Calculated properties

HSE06 on r2SCAN geometries predicts that an In atom (bonded to 5 O; to 6 O without the defect; 2.52 Å from the defect) at an O vacancy holding one H (charge +1; as H on metal; the missing O was bonded to 1 In and 2 Ga; nearest metals Ga at 2.1 Å, In at 2.5 Å, Ga at 2.6 Å, Ga at 3.2 Å and Ga at 3.4 Å) in amorphous In-Ga-Zn-O (In:Ga:Zn = 1:4:1) (remark: such values missed their lab check, which had only other elements; a learned potential made the glass) has a quadrupole coupling C_Q of ¹¹⁵In of 297 MHz. TASK on r2SCAN geometries predicts that Ge-substituted α-Ga2O3 (R-3c) ([Ge] = 2.6×10²¹ cm⁻³, 6.25% of Ga sites) (periodic array of neutral dopants, at the undoped r2SCAN lattice, no spin-orbit coupling) (remark: the same calculation in HSE06 missed its lab check) has an optical effective mass (undoped host with as many electrons in rigid bands) of 0.539 m_e and a unscreened plasma energy (undoped host with as many electrons in rigid bands) of 2.57 eV. B3LYP-D4/C-PCM predicts that the sixth transition state in the aqueous oxidation of the Cd-Te bond of Cd(OH)(H2O)2-TeH (a cluster model of CdTe) by H2O2 (3 further explicit waters, etchant at 1 mol/L, multistep oxidation; at this point: 2 H transfers) has a Cd-Te distance (bond to the leaving group) of 2.915 Å and a magnitude of the imaginary frequency of 558 cm-1. LAK ΔSCF on r2SCAN geometries gives a Ga atom (with a share of the trapped electrons; neighbours O at 1.86, 1.90 and 1.94 Å; nearest metal Ga at 2.48 Å; 3.92 Å from the defect) at interstitial H (charge -1; as a hydroxyl; nearest metals Ga at 2.4 Å, Ga at 2.5 Å, Ga at 2.5 Å, Ga at 2.7 Å and Ga at 2.9 Å) in amorphous Ga-Zn oxide (Ga:Zn = 5:1) (remark: not checked against measurements; a learned potential made the glass; metals trap two of the electrons; includes a lasting rearrangement of the glass; without the cell's charged background, about 0.2 eV higher per unit of positive charge) a core-level Ga 2p binding-energy shift (relative to its element's mean in the defect-free film) of -0.22 eV. HISS predicts that tungsten at the hafnium position complexed with interstitial hydrogen (W_Hf–H_i) in hafnium zirconium oxide HfZrO4 (Pc, monoclinic) (net spin 2 μB at charge -1 and 1 μB at charge -2, in a metastable form at charge -2) (remark: such barriers missed their lab check, and real ones can be far lower) has a classical capture barrier from the configuration-coordinate curves (electron capture at charge -1) of 0.01 eV and a Marcus capture barrier (electron capture at charge -1) of 0.02 eV. r2SCAN meta-GGA predicts that an In atom (bonded to 6 O; 3.81 Å from the defect) at an O vacancy with one H 4.6 Å away (charge -1; as H on metal; the missing O was bonded to 3 In and 1 Zn; the metals nearest to the vacant site are In at 1.7 Å, In at 2.3 Å, In at 2.5 Å, In at 2.5 Å and Zn at 3.5 Å) in In-Zn-O in the amorphous phase (In:Zn at. ratio 1:1) (remark: not checked against measurements; a learned potential made the glass; it may ionize in a larger cell; metals trap two of the electrons, and in HSE06 such forms are almost never as stable as charge +1; without the cell's charged background, about 0.2 eV higher per unit of positive charge; with the core hole its sign may differ) has an initial-state In 1s binding-energy shift (relative to its element's mean in the defect-free film) of -0.03 eV and an initial-state In 1s binding-energy shift (relative to the same atom without the defect) of 0.02 eV. r2SCAN with semicore states gives a Zn atom (bonded to 5 O at 1.94 to 2.20 Å) in amorphous In-Ga-Zn oxide (In:Ga:Zn = 4:1:1) (defect-free, quenched sample 5) (remark: such values missed their lab check; a learned potential made the glass) a quadrupole coupling C_Q of ⁶⁷Zn of 19.4 MHz. harmonic transition-state theory on RPBE//rev-vdW-DF2 gives the reaction SiH2Cl2* → SiH2Cl* + Cl* on Si-terminated TaSi2(10-12) precovered with 15.7 F per nm² (1.53 nm² cell) (remark: the surface itself rearranges; the layer rearranges into a lower form than its reference; it may split as it lands; the layer has a lower arrangement that the search missed; counts from the reactant's rearranged layer; the top may be too high, as its layer is in a higher form than the reactant's; the search may have missed a lower arrangement of the layer; may include a further rebuilding of the surface; the reactant is unbound in this method, so this means little) a log10 of the forward rate constant in s⁻¹ (200 °C) of -28.0, a log10 of the forward rate constant in s⁻¹ (300 °C) of -21.1 and a log10 of the forward rate constant in s⁻¹ (400 °C) of -16.2.